Calculated properties

bare ruthenium (0001) substrate, gain peak (mostly the bend of CH bonded to two C, Pt and Ru; the lower in wavenumber of 2 such) in the infrared difference spectrum (after less before, reacting groups only, field normal to the surface, 20 cm-1 line width) of the step Pt(MeCp)Me3 → C9H15Pt* + H* (Pt(MeCp)Me3 dissociates at a C-H bond of the ring's methyl), simulation cell of 1.0 nm²; r²SCAN+rVV10 (remark: not checked against measurements; the product may have lower forms); ΔIIR gained per cell (equal-height single line): 2.7 km/mol
amorphous SiO2 with 4.1 OH per nm², gain peak (mostly the antisymmetric deformation of CH3 bonded to Si) in the infrared difference spectrum (after less before, reacting groups only, field normal to the surface, 20 cm-1 line width) of the step O-H* + SiMe3(NC4H8) → O-SiMe2(NC4H8)* + CH4, 1.5 nm² cell; r²SCAN+rVV10 (remark: not checked against measurements; one small patch, and a learned potential made the glass; the product may have lower forms); ΔIIR gained per cell (equal-height single line): 7.6 km/mol
hydrogen-terminated silicon (111) with one hydrogen atom on every surface atom, gain peak (mostly the antisymmetric C-H stretch of CH3 bonded to Si) in the infrared difference spectrum (after less before, reacting groups only, field normal to the surface, 20 cm-1 line width) of the step Si-H* + SiMe3(NMe2) → Si-SiMe3* + HNMe2, simulation cell of 1.2 nm²; r²SCAN+rVV10 (remark: not checked against measurements; the product may have lower forms); ΔIIR gained per cell (equal-height single line): 14 km/mol